Task: estimate the DFT-r2SCAN result for AgNbZr (P4/nmm).
Answer: volume-normalised absorption cross-section of a small spherical particle in water over 400–700 nm 12 μm²/μm³ and volume-normalised absorption cross-section of a small spherical particle in water over 700–1350 nm 4.9 μm²/μm³